r²SCAN+rVV10 run on orthorhombic C4H12AlF5N10 (space group Fdd2, orthorhombic) finished: shear modulus = 12.8 GPa, E-modulus = 34.4 GPa, Poisson's coefficient ν = 0.34, ρ = 1.94 g/cm3, bulk modulus = 34.8 GPa, universal anisotropy index A^U = 0.67
r²SCAN+rVV10 run on triclinic gold(II) sulfate (AuSO4) (space group P-1, triclinic) finished: shear modulus = 11.5 GPa, E-modulus = 30.2 GPa, Poisson's coefficient ν = 0.31, ρ = 5.74 g/cm3, bulk modulus = 21.7 GPa, universal anisotropy index A^U = 8.3
r²SCAN run on trigonal Al6Cu3Fe (space group P3m1, trigonal) finished: shear modulus = 83.0 GPa, E-modulus = 201 GPa, Poisson's coefficient ν = 0.21, ρ = 4.72 g/cm3, bulk modulus = 116 GPa, universal anisotropy index A^U = 0.18
r²SCAN run on trigonal Ga3Pt2 (space group P-3m1, trigonal) finished: shear modulus = 45.6 GPa, E-modulus = 124 GPa, Poisson's coefficient ν = 0.36, ρ = 12.2 g/cm3, bulk modulus = 151 GPa, universal anisotropy index A^U = 0.09
r²SCAN run on tetragonal AgCrF2Te (space group P4/mmm, tetragonal) finished: shear modulus = 35.6 GPa, E-modulus = 91.8 GPa, Poisson's coefficient ν = 0.29, ρ = 6.00 g/cm3, bulk modulus = 60.7 GPa, universal anisotropy index A^U = 3.6
r²SCAN+rVV10 run on tetragonal tin diselenide (SnSe2) (space group I-42d, tetragonal) finished: shear modulus = 11.2 GPa, E-modulus = 28.2 GPa, Poisson's coefficient ν = 0.26, ρ = 5.03 g/cm3, bulk modulus = 16.8 GPa, universal anisotropy index A^U = 3.2 [observed: SnSe2 (trigonal, P-3m1): density = 6.01 g/cm³]
r²SCAN+rVV10 run on rhombohedral CuO8Pt3 (space group R-3m, rhombohedral) finished: shear modulus = 45.2 GPa, E-modulus = 115 GPa, Poisson's coefficient ν = 0.28, ρ = 9.33 g/cm3, bulk modulus = 55.0 GPa, universal anisotropy index A^U = 7.4
r²SCAN run on rhombohedral Ga2Hf5N3 (space group R-3m, rhombohedral) finished: shear modulus = 122 GPa, E-modulus = 300 GPa, Poisson's coefficient ν = 0.23, ρ = 12.2 g/cm3, bulk modulus = 186 GPa, universal anisotropy index A^U = 0.09
r²SCAN run on hexagonal RuTe2Zr6 (space group P-62m, hexagonal) finished: shear modulus = 60.6 GPa, E-modulus = 156 GPa, Poisson's coefficient ν = 0.29, ρ = 7.69 g/cm3, bulk modulus = 121 GPa, universal anisotropy index A^U = 0.09
r²SCAN run on orthorhombic potassium calcium fluoride (KCaF3) (space group Pnma, orthorhombic) finished: shear modulus = 24.2 GPa, E-modulus = 62.9 GPa, Poisson's coefficient ν = 0.30, ρ = 2.73 g/cm3, bulk modulus = 52.8 GPa, universal anisotropy index A^U = 0.29 [observed: KCaF3 (Pnma): density = 2.67 g/cm³ (single crystal, laser host, lightly Yb-doped)]
r²SCAN run on trigonal Co2In3La9 (space group P-3m1, trigonal) finished: shear modulus = 21.4 GPa, E-modulus = 54.0 GPa, Poisson's coefficient ν = 0.26, ρ = 6.50 g/cm3, bulk modulus = 38.1 GPa, universal anisotropy index A^U = 0.43
r²SCAN run on trigonal CuNi2Sc3 (space group P-3m1, trigonal) finished: shear modulus = 45.2 GPa, E-modulus = 119 GPa, Poisson's coefficient ν = 0.32, ρ = 5.46 g/cm3, bulk modulus = 110 GPa, universal anisotropy index A^U = 0.03
r²SCAN run on DyAsO4 (space group I41/amd) finished: shear modulus = 61.7 GPa, E-modulus = 162 GPa, Poisson's coefficient ν = 0.31, ρ = 6.39 g/cm3, bulk modulus = 143 GPa, universal anisotropy index A^U = 2.2
r²SCAN run on cubic ordered AlSb0.125As0.875 (space group F-43m, cubic) finished: shear modulus = 42.9 GPa, E-modulus = 107 GPa, Poisson's coefficient ν = 0.25, ρ = 3.78 g/cm3, bulk modulus = 72.3 GPa, universal anisotropy index A^U = 0.49
r²SCAN run on monoclinic Au2Ca8Mg (space group C2/m, monoclinic) finished: shear modulus = 7.9 GPa, E-modulus = 21.5 GPa, Poisson's coefficient ν = 0.36, ρ = 3.31 g/cm3, bulk modulus = 26.3 GPa, universal anisotropy index A^U = 9.2
r²SCAN run on trigonal LaMgRh2Si2 (space group P-3m1, trigonal) finished: shear modulus = 63.9 GPa, E-modulus = 162 GPa, Poisson's coefficient ν = 0.27, ρ = 6.48 g/cm3, bulk modulus = 114 GPa, universal anisotropy index A^U = 0.50